Simulation summary

The (010) surface of SrZrPdTe3 (P21/m) (4.1 Å film) was studied in PBEsol, where its ionization potential equals 4.73 eV.